Computed values

When a Si atom (in C4H12NOSi; bonded to H, O and N, and to O of the surface) of the adsorbed product of the step O-SiH2(NEt2)* + N2O → O-SiH(NEt2)(OH)* + N2 (earlier: SiH2(NEt2)2 binds at O-H and loses NEt2 as HNEt2) on α-cristobalite SiO2(101) with 4.9 single silanols per nm² (coverage 0.61 per nm²) is calculated with r²SCAN on r²SCAN+rVV10 geometries (remark: the product may have lower forms), the net Bader charge of the silicon atom in the ground state is 3.04 e, the Bader charge of Si with the core hole (hole charge included) is 2.93 e and the gain in QTAIM electron population of the adsorbate due to the core hole (exaggerates the charge transfer) is 0.22.